Calculated properties

[r2SCAN] cubic cobalt disilicide (space group Fm-3m), B_i migration, B on a Co site with the Co atom pushed out at rest, highest saddle for 3D diffusion, B coordinated by 2 Co and 3 Si, host Si displaced from lattice sites: shortest B-Co interatomic distance = 1.81 Å, shortest B-Si interatomic distance = 1.86 Å, off-center displacement of B from the vacancy at the nearest ideal Si site = 0.98 Å, jump length λ of the boron atom = 1.23 Å
[r2SCAN+rVV10] (0001) surface of α (corundum, R-3c) Ga2O3, Δμ_H2O = -1.5 eV relative to a free H2O molecule at 0 K, lowest-energy termination found (remark: not checked against measurements): E_surf = 1.50 J/m², water areal density = 0 H2O per nm²
[harmonic transition-state theory on RPBE//rev-vdW-DF2] dissociation of adsorbed CH3OH into adsorbed CH2OH and H on C2H5-precovered Ru(10-15) (5.9 C2H5 per nm²), lateral cell area: 1.35 nm² (remark: the layer rearranges into a higher form than its reference, and a lower one may exist; the layer rearranges into a lower form than its reference; the layer has a lower arrangement that the search missed; the barrier may be too high, as the path starts above the reactants' lowest state; the search may have missed a lower arrangement of the layer): log10 of the reverse rate coefficient in s⁻¹ per surface site at 300 °C, for unit coverages of the reacting species = 2.9
[HSE06] rhombohedral perovskite LAO, point defect Ta_i (remark: a lower state may be missing; spin-orbit coupling matters here, and is left out; less sure for a partly filled d or f shell; r2SCAN misplaces the host's 4f levels; the host's gap may be too narrow; this method missed its lab check): charge-state transition level (+2/+1) referenced to the VBM = 3.92 eV, charge-state transition level (+2/+1) under the CBM = 1.56 eV